| compound | symmetry | system | functional | remark | result |
|---|---|---|---|---|---|
| monoclinic HfO2 | P21/c | Si on Hf's site next to W on Hf's site, charge +1, C1 symmetry, local vibrational mode: the highest of 2, mainly a stretch of O-Si | DFT-r2SCAN | its lab check passed, but had no case like this | Δω<sub>harm</sub> (²⁸Si→³⁰Si at defect Si) -5.7 cm⁻¹; ¹⁶O → ¹⁸O isotope shift of the harmonic frequency for an O atom 1.64 Å from the defect Si atom -38.3 cm⁻¹ |
| wurtzite gallium nitride | - | Sn–N complex (Sn<sub>Ga</sub>–N<sub>i</sub>), charge 0, C1 but nearly Cs symmetry, local vibrational mode: the highest of 4 | DFT-r2SCAN | - | harmonic ¹⁴N → ¹⁵N isotope shift for the defect N atom -15.7 cm⁻¹; harmonic isotopic shift on substituting ¹⁵N for ¹⁴N at a site 1.57 Å from the defect's N -14.3 cm⁻¹ |
| hexagonal lanthana | - | Al–Hf complex (AlLa–HfLa), charge +1, C1 but nearly Cs symmetry, local vibrational mode: the 2nd highest of 5, mainly a stretch of O-Al | DFT-r2SCAN | its lab check passed, but had no case like this | ¹⁶O → ¹⁸O isotope shift of the harmonic frequency for an O atom 1.78 Å from the defect Al atom -20.1 cm⁻¹ |